DFT results

| formula | space group | theory | volume [Å³ per atom] |
|---|---|---|---|
| BeMg₂ZnTe₄ | #111 | r2SCAN0 | 29.1 |
| ZrNb₃Al₂C₂ | #156 | PET-OMAD-S (machine-learned potential) | 14.9 |